DFT results

r²SCAN gives Ca4LaAu5 (P4/mmm) a DOS at E_F with SOC of 0.67 per eV per atom.

r²SCAN predicts that Ba4RhRe2O12 (R3m) has a DOS at E_F with SOC of 0.25 per eV per atom.

r²SCAN gives Fe2PtO (C2) a DOS at E_F with SOC of 0.31 per eV per atom and a cohesive energy including spin-orbit coupling of 4.80 eV per atom.

r²SCAN gives Ir4InSb12 (Im-3) a DOS at E_F with SOC of 0.34 per eV per atom.

r²SCAN gives Zr2CoAu (P4/mmm) a DOS at E_F with SOC of 0.83 per eV per atom.

r2SCAN+rVV10 gives Sr2SnSb2 (P4/mbm) a DOS at E_F with SOC of 0.49 per eV per atom.

r²SCAN gives TiRhIrCu (Pmmm) a DOS at E_F with SOC of 0.87 per eV per atom and a cohesive energy including spin-orbit coupling of 5.62 eV per atom.

r²SCAN gives Zr2MoAu (P4/mmm) a DOS at E_F with SOC of 0.78 per eV per atom.

r²SCAN gives Pd3AuIn (Cmcm) a DOS at E_F with SOC of 0.41 per eV per atom.

r²SCAN gives CoAu2Zn8 (Immm) a DOS at E_F with SOC of 0.26 per eV per atom.

r²SCAN predicts that Sc2Mg2PdPt2Zn (P-4m2) has a DOS at E_F with SOC of 0.49 per eV per atom.

r²SCAN gives Pd5Cu2Sb (I4/mmm) a DOS at E_F with SOC of 0.53 per eV per atom.

r²SCAN predicts that MgAg6Au (P4/mmm) has a DOS at E_F with SOC of 0.25 per eV per atom.

r²SCAN predicts that ScPt2Ga7 (I4/mmm) has a DOS at E_F with SOC of 0.24 per eV per atom.

r²SCAN predicts that Ca2MgIr3Ge4 (P-4m2) has a DOS at E_F with SOC of 0.51 per eV per atom.

r2SCAN+rVV10 gives KTl2Pa3S8 (R3m) a DOS at E_F with SOC of 0.35 per eV per atom.